Calculations on Ba<sub>2</sub>PdGe [R3m, rhombohedral] with WC yield a density of electronic states g(E) within roughly 0.2 eV on either side of the Fermi level of 0.465 states/eV per atom and a Fermi velocity averaged over the Fermi surface of 3.849 10⁵ m/s.